Simulation summary

r2SCAN meta-GGA gives orthorhombic NbHfAs in Pnma a shortest Nb–As bond length of 2.61 Å and a shortest Hf–As bond length of 2.76 Å.
r2SCAN+rVV10 predicts that Hg2TcO4 in I-42m has a shortest Tc–O bond length of 1.72 Å and a shortest Hg–O bond length of 2.79 Å.
r2SCAN+rVV10 gives monoclinic Hg2SeIBr in C2/m a shortest Hg–Se bond length of 2.47 Å, a shortest Hg–Br bond length of 2.50 Å and a shortest Hg–I bond length of 2.78 Å.
r2SCAN meta-GGA gives orthorhombic KSnO5P in Pna21 a shortest P–O bond length of 1.53 Å, a shortest Sn–O bond length of 1.97 Å and a shortest K–O bond length of 2.63 Å.